Calculated properties

We ran r²SCAN on the Sc-Cu-Au compound Sc8Cu2Au [C2/m, No. 12] and found that its magnetization M is 0.00 μ_B/atom.
When the Ti-Pd-In compound TiPd4In3 [P4/mmm, No. 123] is calculated with r²SCAN, the plasma frequency is 4.37 eV, the root-mean-square Fermi velocity is 4.61 ×10⁵ m/s, the interconnect figure of merit ρλ is 13.4 ×10⁻¹⁶ Ω m², the ħω_p,min is 3.80 eV, the maximum Drude plasma frequency is 4.63 eV and the product of bulk resistivity and mean free path (ρ0λ) along the optimal axis is 12.6 ×10⁻¹⁶ Ω m².
We ran r²SCAN on the 193Ir Mössbauer spectrum of Sr2IrSn8 [P4/mmm] and found that its isomer shift (IS) at the Ir site relative to Ir metal is -0.96 mm/s.
We ran r²SCAN on Au2Sc2GeSi [Pm, No. 6] and found that its ΔHf is -0.76 eV/atom.